Crystal & Symmetry & Theory & Real part of the dielectric function at 633 nm & Imaginary part of the dielectric constant at a wavelength of 633 nm \\
\hline
Rh2Ti3 & P4/mmm & DFT-r2SCAN & 0.41 & 15 \\
ZrLaSe3 & Cmcm & r2SCAN+rVV10 & 6.1 & 2.6 \\
ScRhPtSn & F-43m & DFT-r2SCAN & 2.6 & 11 \\
Ir4RhW & Cmmm & DFT-r2SCAN & -8.6 & 49 \\
GaRh2SrSi & P4/nmm & DFT-r2SCAN & -6.1 & 14 \\
YHfNi2P2 & P63/mmc & DFT-r2SCAN & 0.49 & 12 \\
IrHfGe & P-62m & DFT-r2SCAN & 12 & 19 \\
Ta2Ir2Au & P4/mbm & DFT-r2SCAN & 7.1 & 21 \\